Task: estimate the HISS result for Hf2Zr2MnFe3 (space group No. 123) (4 + 4 superlattice) (remark: doubtful: the cell isn't fully relaxed).
Answer: net magnetization 1.10 μ_B/atom

Task: estimate the r2SCAN meta-GGA result for FeCo2Ni2 (space group No. 83) (1 + 1 superlattice).
Answer: net magnetization 1.54 μ_B/atom

Q: What does vdW-DF-cx give for MnFeNi4GaSi (space group P4/mmm) (1 + 1 superlattice)?
A: The net magnetization is 0.86 μ_B/atom.

Task: estimate the HSE06 hybrid DFT result for MoWCoNi (space group No. 123) (2 + 2 superlattice).
Answer: net magnetization 0.27 μ_B/atom